Computed values

* HfZrO4 (HZO) (Pc, monoclinic), oxygen divacancy (V_{O}–V_{O}), polar orthorhombic phase, Hf and Zr in alternate (001) planes, charge -1, spin 1/2, on the O site with 2 Hf and 2 Zr at a mean 2.19 Å and the O site with 2 Hf and 2 Zr at a mean 2.19 Å, about C1 symmetry, nucleus: Zr with 6 O at 2.07 to 2.24 Å, 3.4 Å from the atom with the most spin: DD-PBE0 on HSE06 geometries (remark: hardly checked against measurements for such a metal; this charge is never the stable one; the orbital term is left out, and may be large; the isotropic part lacks core polarization) ⁹¹Zr dipolar hyperfine term T (A∥ = a_iso + 2T) -2.36 MHz
* monoclinic ZrO2 (P21/c), Sb on Zr's site, charge 0, spin 1/2, about C1 symmetry, nucleus: Zr with 7 O at 2.05 to 2.28 Å, 3.89 Å from the atom with the most spin: r2SCAN on HSE06 geometries (remark: this charge is never the stable one; the isotropic part lacks core polarization; in a test radical the isotropic part was over 25% off the all-electron value) ⁹¹Zr dipolar hyperfine term T (A∥ = a_iso + 2T) -1.34 MHz
* ZrSiO4 (zirconium silicate) (I41/amd, tetragonal), Zr-site vacancy, charge -3, spin 1/2, about Cs symmetry, nucleus: Zr with 8 O at 2.10 to 2.31 Å, 4.22 Å from the atom with the most spin: r2SCAN on HSE06 geometries (remark: this charge is never the stable one; the state is in doubt; the isotropic part lacks core polarization; in a test radical the isotropic part was over 25% off the all-electron value) ⁹¹Zr dipolar hyperfine term T (A∥ = a_iso + 2T) -0.18 MHz
* low quartz (silica), O–Zr defect pair (O_{i}–Zr_{Si}), charge +2, spin 1, about C1 symmetry, nucleus: Zr with 5 O at 1.89 to 2.36 Å, part of the defect, 3.45 Å from the atom with the most spin: hybrid DFT (HSE06) (remark: the isotropic part lacks core polarization) ⁹¹Zr dipolar hyperfine term T (A∥ = a_iso + 2T) -0.12 MHz